Simulation summary

β-plumbic oxide in P42/mnm, tetragonal, W incorporated on the Pb sublattice (W_Pb), 1 in 8 by HSE06 → calculated gap between the highest occupied and lowest unoccupied levels 0.000 eV